DFT results

Task: estimate the harmonic transition-state theory on RPBE//rev-vdW-DF2 result for SiBrCl* → SiBr* + Cl* on the Si-terminated tetragonal WSi₂(112) surface.
Answer: log10 of the forward rate constant in s⁻¹ (200 °C) 9.1, log10 of the forward rate constant in s⁻¹ (300 °C) 9.7, log10 of the forward rate constant in s⁻¹ (400 °C) 10.1 and log10 of the backward rate constant in s⁻¹ (300 °C, per site at unit coverages) 6.1

Task: estimate the rev-vdW-DF2 result for an ordered monolayer of the thiol C12H23F3S (R-SH → RS* + ½ H2, R = 12,12,12-trifluorododecyl) on Co(0001) (clean surface) (molecules packed at 3.17 per nm², 1 to a cell) (remark: this kind of calculation missed its lab check; such tilts were far too large).
Answer: tilt of the tails from the surface normal 57 degrees

Task: estimate the r2SCAN meta-GGA result for the bcc Mo Σ3[11̄0](778̄)/(1̄1̄4) ATGB (remark: this method missed its lab check).
Answer: grain boundary energy 0.999 J/m² and excess volume per area 0.10 Å

Q: What does r2SCAN-D4//ωB97X-D3(BJ) give for the gas-phase electron-impact dissociative ionization Ti(NH₂)₃ + e⁻ → NH₂⁺ + Ti(NH₂)₂ + 2e⁻ (remark: not checked against measurements)?
A: The thermochemical threshold energy at 0 K is 15.09 eV.